Simulation summary

When Ni2Sb2Sr in I4/mmm is calculated with r2SCAN meta-GGA, the mean screening shift of Ni 2p3/2 is -0.05 eV.